zinc-blende SiGe (F-43m), (110) surface, 7.9 Å film, hydrogen-capped | PBEsol | distance between the slab's top and bottom atomic planes, not counting H 5.841 Å | minimum interatomic distance excluding H atoms 2.390 Å
GeSiC<sub>2</sub> (R3m), (11-20) surface, 7.9 Å film, hydrogen-capped | PBEsol | distance between the slab's top and bottom atomic planes, not counting H 6.395 Å | minimum interatomic distance excluding H atoms 1.870 Å
diamond cubic silicon, (001) surface, 4.1 Å film, hydrogen-capped | PBEsol | distance between the slab's top and bottom atomic planes, not counting H 2.664 Å | minimum interatomic distance excluding H atoms 2.337 Å
diamond-cubic germanium (Fd-3m), (110) surface, 16.1 Å film, hydrogen-capped | PBEsol | distance between the slab's top and bottom atomic planes, not counting H 13.98 Å | minimum interatomic distance excluding H atoms 2.441 Å
3C-silicon carbide (F-43m), (110) surface, 10.8 Å film, hydrogen-capped | PBEsol | distance between the slab's top and bottom atomic planes, not counting H 9.238 Å | minimum interatomic distance excluding H atoms 1.871 Å
C (Fd-3m), (111) surface, 10.3 Å film, hydrogen-capped | PBE | distance between the slab's top and bottom atomic planes, not counting H 8.720 Å | minimum interatomic distance excluding H atoms 1.537 Å
GeSi<sub>5</sub> (P3m1), (11-20) surface, 5.9 Å film, hydrogen-capped | PBE | distance between the slab's top and bottom atomic planes, not counting H 3.933 Å | minimum interatomic distance excluding H atoms 2.353 Å
SnSi<sub>2</sub>Ge<sub>3</sub> (P3m1), (11-20) surface, 8.2 Å film, hydrogen-capped | PBE | distance between the slab's top and bottom atomic planes, not counting H 6.525 Å | minimum interatomic distance excluding H atoms 2.374 Å
SiSn (Pmma), (001) surface, 6.0 Å film, hydrogen-capped | PBEsol | distance between the slab's top and bottom atomic planes, not counting H 4.208 Å | minimum interatomic distance excluding H atoms 2.435 Å
alpha-tin, (111) surface, 11.3 Å film, hydrogen-capped | PBEsol | distance between the slab's top and bottom atomic planes, not counting H 8.350 Å | minimum interatomic distance excluding H atoms 2.812 Å
GeSi<sub>3</sub> (R3m), (11-20) surface, 5.9 Å film, hydrogen-capped | PBE | distance between the slab's top and bottom atomic planes, not counting H 3.919 Å | minimum interatomic distance excluding H atoms 2.355 Å
GeSi<sub>4</sub> (C2/m), (100) surface, 5.6 Å film, hydrogen-capped | PBE | distance between the slab's top and bottom atomic planes, not counting H 4.556 Å | minimum interatomic distance excluding H atoms 2.353 Å
SnSi<sub>2</sub> (P3m1), (11-20) surface, 8.2 Å film, hydrogen-capped | PBEsol | distance between the slab's top and bottom atomic planes, not counting H 6.372 Å | minimum interatomic distance excluding H atoms 2.342 Å
SnGe (R-3m), (11-20) surface, 8.6 Å film, hydrogen-capped | PBEsol | distance between the slab's top and bottom atomic planes, not counting H 6.788 Å | minimum interatomic distance excluding H atoms 2.476 Å
Sn2SiGe3 (Cm), (010) surface, 8.5 Å film, hydrogen-capped | PBE | distance between the slab's top and bottom atomic planes, not counting H 6.455 Å | minimum interatomic distance excluding H atoms 2.412 Å
SnSi<sub>3</sub> (P3m1), (11-20) surface, 4.0 Å film, hydrogen-capped | r²SCAN | distance between the slab's top and bottom atomic planes, not counting H 2.130 Å | minimum interatomic distance excluding H atoms 2.343 Å
SnSiGe2 (I-42d), (110) surface, 4.2 Å film, hydrogen-capped | r²SCAN | distance between the slab's top and bottom atomic planes, not counting H 2.165 Å | minimum interatomic distance excluding H atoms 2.380 Å
Si<sub>2</sub>GeSn (P3m1), (11-20) surface, 6.1 Å film, hydrogen-capped | PBEsol | distance between the slab's top and bottom atomic planes, not counting H 4.210 Å | minimum interatomic distance excluding H atoms 2.393 Å
SnGeSi (Ima2), (100) surface, 6.2 Å film, hydrogen-capped | PBEsol | distance between the slab's top and bottom atomic planes, not counting H 4.303 Å | minimum interatomic distance excluding H atoms 2.344 Å
Ge<sub>3</sub>Si (P6<sub>3</sub>mc), (10-10) surface, 13.6 Å film, hydrogen-capped | LDA | distance between the slab's top and bottom atomic planes, not counting H 12.45 Å | minimum interatomic distance excluding H atoms 2.371 Å